Formula & Case & Theory & Remark & Result \\
\hline
In on Hf's site near the interface of amorphous HfO2 on amorphous InGaZn4O7 & 2.6 Å into the amorphous HfO2 from interface 1, at a site bonded to 7 O & DFT-HSE06 & one site in one model; a metastable level; includes a wider rearrangement of the stack; this method missed its lab check & 0/-1 trap level above the valence band edge of amorphous InGaZn4O7 1.30 eV; E_CBM(a-InGaZn4O7) − ε(0/-1) 1.17 eV; 0/-1 trap level above the valence band edge of amorphous HfO2 1.08 eV; E_CBM(a-HfO2) − ε(0/-1) 4.47 eV \\
interstitial In near the interface of amorphous Al2O3 on amorphous InGaZn4O7 & 4.5 Å into the amorphous Al2O3 from interface 2, bonded to 6 O at charge +3, bonded to 1 Al + 1 O at charge +1 & DFT-r2SCAN & one site in one model; one charge is only metastable; the same calculation in HSE06 missed its lab check & +3/+2 trap level above the valence band edge of amorphous InGaZn4O7 2.75 eV; +3/+1 trap level above the valence band edge of amorphous InGaZn4O7 2.25 eV; +2/+1 trap level above the valence band edge of amorphous InGaZn4O7 1.75 eV \\